Simulation summary

compound  space group  case  method  remark  result
Zr2CSi  P63/mmc  -  mBEEF  -  D(E) averaged from about 0.2 eV below to about 0.2 eV above E_F 0.348 states/eV per atom
Ga2BP3  P3m1  +2.4% strain along [0001], no Poisson relaxation  GW (G₀W₀@HSE06)  doubtful: the k-points may have missed a band edge, or a crossing of bands  computed E_gap 1.81 eV